1. gaseous Sb(SMe)3⁻, doublet, anion of: tris(methanethiolato)antimony: ωB97X-D3(BJ) minimum center–ligand bond length r(Sb–S) 2.427 Å, largest Sb–S separation between centre and ligand 2.608 Å, θ_min(S–Sb–S) 81 degrees, θ_max(S–Sb–S) 149 degrees